DFT results

Nb₁₂PtSn₃ (Pmmm, orthorhombic), neutral niobium vacancy (V_Nb) (site 5 of 5), 32-atom cell, from the pure elements by DFT (PBEsol) → ΔE_f 2.33 eV
Al₂B₅N₇ (Cm, monoclinic), neutral nitrogen vacancy (V_N) (site 1 of 4), 70-atom cell, from the pure elements by MACE-MPA-0 (machine-learned potential) (remark: doubtful: it includes the strain energy of another functional's geometry) → ΔE_f 4.34 eV
La₃NiPt₂Zn₃ (P-62m, hexagonal), neutral platinum vacancy (V_Pt), 27-atom cell, from the pure elements by MACE-MPA-0 (machine-learned potential) → ΔE_f 2.32 eV
Hg₃S₄Te₄Zn₅ (Pm, monoclinic), neutral mercury self-interstitial (Hgᵢ), 32-atom cell, from the pure elements by hybrid DFT (HSE06) (remark: doubtful: it includes the strain energy of another functional's geometry) → ΔE_f 2.47 eV
SbY₃ (P1, triclinic), neutral yttrium self-interstitial (Yᵢ), 32-atom cell, Y-rich by DFT (PBEsol) → ΔE_f 2.00 eV
Ge₄Pd₃Rh (Pm, monoclinic), neutral rhodium vacancy (V_Rh), 32-atom cell, from the pure elements by DFT (PBEsol) → ΔE_f 1.84 eV
GaIn₆N₈Sc (C2/m, monoclinic), neutral scandium antisite on the indium site (Sc_In) (site 3 of 3), 32-atom cell, from the pure elements by hybrid DFT (HSE06) (remark: doubtful: it includes the strain energy of another functional's geometry) → ΔE_f -4.57 eV
Cu₂LaMg₆ (P4/mmm, tetragonal), neutral magnesium antisite on the lanthanum site (Mg_La), 72-atom cell, from the pure elements by r2SCAN+D3(BJ)-ATM → ΔE_f 1.46 eV
Mn₄MoV (F-43m, cubic), neutral vanadium vacancy (Vac_V), 24-atom cell, from the pure elements by hybrid DFT (HSE06) (remark: doubtful: it includes the strain energy of another functional's geometry) → ΔE_f 3.75 eV
As₄La₂ScZr (P2/m, monoclinic), neutral zirconium vacancy (V_Zr), 32-atom cell, from the pure elements by hybrid DFT (HSE06) (remark: doubtful: it includes the strain energy of another functional's geometry) → ΔE_f 4.94 eV
Ti2WNb2C5 (R3m), neutral Ti vacancy (site 2 of 2), 40-atom cell, from the pure elements by r2SCAN+SOC (remark: doubtful: it includes the strain energy of another functional's geometry) → ΔE_f 6.82 eV
C₂CrNb₂W (P4mm, tetragonal), neutral carbon vacancy (V_C) (next to 1 Cr and 5 Nb), 24-atom cell, from the pure elements by hybrid DFT (HSE06) (remark: doubtful: it includes the strain energy of another functional's geometry) → ΔE_f 0.98 eV